Calculated properties

Task: estimate the r²SCAN+rVV10 result for the reaction H* + H* → H2(g) (recombinative desorption) at the two atoms of one dimer (Ge-H and Si-H) on (001)-(2×1) surface of Ge, clean away from the reaction site (cell cross-section 2.56 nm² parallel to the surface) (remark: other bonds change too; the surface rearranged as it relaxed).
Answer: d(H–H) at the TS (bond formed) 1.06 Å, TS bond length of the Ge–H bond that is cleaved 2.06 Å, TS bond length of the Si–H bond that is cleaved 1.63 Å and lower bound on the imaginary frequency of the transition state 954 cm-1

Task: estimate the r²SCAN+rVV10 result for the reaction SiH3* + H* → SiH2* + H2(g) (elimination from an adsorbed fragment; the group's H leaves with the other site's H, and its Si atom bonds to that site) at two neighbouring atoms of a step's edge (C-SiH3 and C-H) on 4H-polytype SiC, (0001) surface with bilayer steps, remaining dangling bonds terminated by H (cell cross-section 2.62 nm² parallel to the surface).
Answer: d(H–H) at the TS (bond formed) 0.79 Å, R(Si-C) in the transition-state geometry, new bond 3.14 Å, TS bond length of the Si–H bond that is cleaved 2.06 Å, TS bond length of the C–H bond that is cleaved 2.32 Å and lower bound on the imaginary frequency of the transition state 541 cm-1

Q: What does r²SCAN+rVV10 give for the reaction H* + H* → H2(g) (recombinative desorption) at two neighbouring atoms of a step's edge (Si-H and Si-H) on stepped H-covered Si(001)-(2×1) with SB steps of the nonrebonded type (cell cross-section 4.73 nm² parallel to the surface)?
A: The d(H–H) at the TS (bond formed) is 0.82 Å, the TS bond length of the shorter of the two Si–H bonds that are cleaved is 2.19 Å, the transition-state interatomic distance of the Si–H bond broken in the reaction, larger of two values is 2.20 Å and the lower bound on the imaginary frequency of the transition state is 497 cm-1.

Q: What does r²SCAN+rVV10 give for the reaction O-AlMe2* + H → O-AlMe(CH2)* + H2 (hydrogen abstraction by a radical; following O-H* + AlMe3 → O-AlMe2* + CH4; the grafted Al is bonded to one O and one OH of the surface) on SiO2(101) surface (α-cristobalite) bearing 4.9 OH/nm² as single silanols (cell cross-section 1.63 nm² parallel to the surface)?
A: The d(H–H) at the TS (bond formed) is 0.94 Å, the TS bond length of the C–H bond that is cleaved is 1.35 Å and the lower bound on the imaginary frequency of the transition state is 991 cm-1.